Simulation summary

Calculations on a Pt_Ga center in cubic gallium monoarsenide (charge +1, spin 1, about Cs symmetry, nucleus: As with 4 Ga at 2.45 to 2.46 Å, 6.18 Å from the atom with the most spin) with HSE06 hybrid DFT (remark: the ground state is unsure; sensitive to the k-mesh; the isotropic part lacks core polarization; in a test radical the isotropic part was over 25% off the all-electron value) yield an isotropic part of the ⁷⁵As hyperfine interaction of 19.9 MHz and a ⁷⁵As dipolar hyperfine coupling A_dip (A∥ = A_iso + 2A_dip) of 4.40 MHz.